Simulation summary

With HSE06 on r²SCAN geometries, we obtain for a Ga atom (bonded to 4 O at 1.83 to 1.90 Å) in amorphous 3:2:1 indium-gallium-zinc oxide (melt-quench model no. 4, without defects) (remark: such values missed their lab check; a learned potential made the glass) a ⁷¹Ga NMR quadrupolar coupling parameter C_Q of 16.9 MHz. Calculations on a Ga atom (bonded to 5 O at 1.81 to 2.27 Å) in a-In-Ga-O (cation ratio In:Ga = 1:5) (melt-quench model no. 5, without defects) with r2SCAN meta-GGA (remark: such values missed their lab check; a learned potential made the glass) yield a ⁷¹Ga NMR quadrupolar coupling parameter C_Q of 23.7 MHz and an asymmetry parameter η of the electric field gradient tensor of 0.07. With r2SCAN meta-GGA, we obtain for a Ga atom (bonded to 5 O at 1.82 to 2.18 Å) in a-Ga₂O₃ (melt-quench model no. 7, without defects) (remark: such values missed their lab check; a learned potential made the glass) a ⁷¹Ga NMR quadrupolar coupling parameter C_Q of -20.7 MHz and an asymmetry parameter η of the electric field gradient tensor of 0.62. With LAK on r²SCAN geometries, we obtain for a Ga atom (bonded to 5 O; 3.46 Å from the defect) at an O vacancy holding one H (charge -1; as H on metal; the missing O was bonded to 3 Ga; nearest metals Ga at 1.8 Å, Ga at 1.8 Å, Ga at 2.5 Å, Ga at 3.4 Å and Ga at 3.7 Å) in a-Ga-Zn-O (cation ratio Ga:Zn = 5:1) (remark: such values missed their lab check; a learned potential made the glass; metals trap two of the electrons) a ⁷¹Ga NMR quadrupolar coupling parameter C_Q of -12.1 MHz. With r2SCAN meta-GGA, we obtain for a Ga atom (bonded to 4 O at 1.81 to 1.87 Å) in amorphous Ga-Zn oxide (Ga:Zn = 1:1) (defect-free, quenched sample 3) (remark: such values missed their lab check; a learned potential made the glass) a ⁷¹Ga NMR quadrupolar coupling parameter C_Q of 14.3 MHz and an asymmetry parameter η of the electric field gradient tensor of 0.52. Calculations on a Ga atom (bonded to 5 O; 3.47 Å from the defect) at interstitial H (charge -1; as a hydroxyl; nearest metals Zn at 2.3 Å, In at 2.4 Å, In at 2.5 Å, In at 3.0 Å and In at 3.2 Å) in amorphous In-Ga-Zn oxide (In:Ga:Zn = 3:1:1) with r2SCAN meta-GGA (remark: such values missed their lab check; a learned potential made the glass; it may ionize in a larger cell; metals trap two of the electrons, and in HSE06 such forms are almost never as stable as charge +1) yield a ⁷¹Ga NMR quadrupolar coupling parameter C_Q of 21.0 MHz and an asymmetry parameter η of the electric field gradient tensor of 0.41. With LAK on r²SCAN geometries, we obtain for a Ga atom (bonded to 5 O; 3.89 Å from the defect) at an O vacancy holding one H (charge +1; as H on metal; the missing O was bonded to 2 Ga and 1 Zn; nearest metals Zn at 1.6 Å, Ga at 1.7 Å, Ga at 3.1 Å, Ga at 3.1 Å and Ga at 3.3 Å) in amorphous 1:4:1 indium-gallium-zinc oxide (remark: such values missed their lab check; a learned potential made the glass) a ⁷¹Ga NMR quadrupolar coupling parameter C_Q of -13.5 MHz. With r2SCAN meta-GGA, we obtain for a Ga atom (bonded to 4 O; 3.67 Å from the defect) at interstitial H (charge -1; as H on metal; nearest metals Ga at 1.6 Å, In at 2.5 Å, Ga at 2.7 Å, Ga at 2.8 Å and In at 3.5 Å) in a-In-Ga-O (cation ratio In:Ga = 1:2) (remark: such values missed their lab check; a learned potential made the glass; usually not the lowest form at this charge; includes a lasting rearrangement of the glass) a ⁷¹Ga NMR quadrupolar coupling parameter C_Q of 13.1 MHz and an asymmetry parameter η of the electric field gradient tensor of 0.64. With LAK on r²SCAN geometries, we obtain for a Ga atom (neighbours O at 1.89, 1.90, 1.93 and 2.25 Å; H at 1.62 Å; nearest metal Zn at 2.91 Å; 1.62 Å from the defect) at an O vacancy holding two H (charge 0; as two H on metals; the missing O was bonded to 2 Ga and 1 Zn; nearest metals Ga at 1.7 Å, Zn at 2.6 Å, Ga at 2.6 Å, Ga at 3.1 Å and Ga at 3.1 Å) in amorphous 1:2:1 indium-gallium-zinc oxide (remark: such values missed their lab check; a learned potential made the glass; includes a lasting rearrangement of the glass) a ⁷¹Ga NMR quadrupolar coupling parameter C_Q of 25.8 MHz and an asymmetry parameter η of the electric field gradient tensor of 0.38. Calculations on a Ga atom (bonded to 4 O at 1.83 to 1.94 Å) in amorphous 1:3:2 indium-gallium-zinc oxide (melt-quench model no. 8, without defects) with r2SCAN meta-GGA (remark: such values missed their lab check; a learned potential made the glass) yield a ⁷¹Ga NMR quadrupolar coupling parameter C_Q of -26.6 MHz and an asymmetry parameter η of the electric field gradient tensor of 0.86. With r2SCAN meta-GGA, we obtain for a Ga atom (bonded to 4 O; 3.87 Å from the defect) at interstitial H (charge -1; as H on metal; nearest metals Ga at 1.8 Å, In at 1.9 Å, In at 3.0 Å, In at 3.6 Å and In at 3.7 Å) in a-In-Ga-O (cation ratio In:Ga = 1:1) (remark: such values missed their lab check; a learned potential made the glass; usually not the lowest form at this charge; includes a lasting rearrangement of the glass) a ⁷¹Ga NMR quadrupolar coupling parameter C_Q of 25.7 MHz and an asymmetry parameter η of the electric field gradient tensor of 0.68. With HSE06 on r²SCAN geometries, we obtain for a Ga atom (bonded to 5 O at 1.88 to 2.10 Å) in a-In-Ga-O (cation ratio In:Ga = 2:1) (melt-quench model no. 5, without defects) (remark: such values missed their lab check; a learned potential made the glass) a ⁷¹Ga NMR quadrupolar coupling parameter C_Q of -17.0 MHz.